According to rev-vdW-DF2, NH₂ adsorbed on Mo(110) with a precoverage of 2.7 CH₂CHCH₂ nm⁻² (lateral cell area: 1.12 nm²) has a d(N_ads–Mo_surf), shortest of 2.17 Å and a N–H bond distance in the adsorbate of 1.02 Å.